a learned potential run on orthorhombic PtVO4 (Cmmm), pair: Pt V finished: ML-potential energy change for the most favourable interchange of two atoms (ML-relaxed cells, not DFT-relaxed) = 0.16 eV, energy above the parent crystal of the most favorable other chemical ordering, from a machine-learning interatomic potential in cells optimized by it and not by DFT (smallest cells, or any if clearly below the parent) = -9 meV/atom
a learned potential run on Ba2AuAs (Fm-3m), pair: As Au finished: ML-potential energy change for the most favourable interchange of two atoms (ML-relaxed cells, not DFT-relaxed) = 1.05 eV, energy above the parent crystal of the most favorable other chemical ordering, from a machine-learning interatomic potential in cells optimized by it and not by DFT (smallest cells, or any if clearly below the parent) = 25 meV/atom
a learned potential run on tetragonal Ag2CuAsS4 (I-42m), pair: Ag Cu finished: ML-potential energy change for the most favourable interchange of two atoms (ML-relaxed cells, not DFT-relaxed) = -0.04 eV, energy above the parent crystal of the most favorable other chemical ordering, from a machine-learning interatomic potential in cells optimized by it and not by DFT (smallest cells, or any if clearly below the parent) = -34 meV/atom
a learned potential run on 2H delafossite AuAlO2, pair: Al Au finished: ML-potential energy change for the most favourable interchange of two atoms (ML-relaxed cells, not DFT-relaxed) = 7.81 eV, energy above the parent crystal of the most favorable other chemical ordering, from a machine-learning interatomic potential in cells optimized by it and not by DFT (smallest cells, or any if clearly below the parent) = 478 meV/atom
a learned potential run on rhombohedral ScHfN2 (R-3m), pair: Hf Sc finished: ML-potential energy change for the most favourable interchange of two atoms (ML-relaxed cells, not DFT-relaxed) = -0.03 eV, energy above the parent crystal of the most favorable other chemical ordering, from a machine-learning interatomic potential in cells optimized by it and not by DFT (smallest cells, or any if clearly below the parent) = -9 meV/atom
a learned potential run on TaReSi4 (P4/mmm), pair: Re Ta finished: ML-potential energy change for the most favourable interchange of two atoms (ML-relaxed cells, not DFT-relaxed) = -0.26 eV, energy above the parent crystal of the most favorable other chemical ordering, from a machine-learning interatomic potential in cells optimized by it and not by DFT (smallest cells, or any if clearly below the parent) = -17 meV/atom
a learned potential run on triclinic KW2SbO8 (P-1), pair: K Sb finished: ML-potential energy change for the most favourable interchange of two atoms (ML-relaxed cells, not DFT-relaxed) = -0.08 eV
a learned potential run on orthorhombic Ir4Si3As (Cmc21), pair: As Si finished: ML-potential energy change for the most favourable interchange of two atoms (ML-relaxed cells, not DFT-relaxed) = 0.07 eV, energy above the parent crystal of the most favorable other chemical ordering, from a machine-learning interatomic potential in cells optimized by it and not by DFT (smallest cells, or any if clearly below the parent) = 1 meV/atom